* BN in P-6m2, hexagonal, freestanding sheet, layer count 1: r2SCAN+rVV10 electron affinity 0.86 eV [expt.: BN (cubic, F-43m): electron affinity = -0.3 eV]
* CrAgSe2 in R3m, rhombohedral, +1% biaxial strain in the (0001) plane: PBE largest spin moment on one atom 2.855 μB [expt.: unstrained CrAgSe2 (R3m): ordered moment = 2.7 μB (for Cr, neutron diffraction)]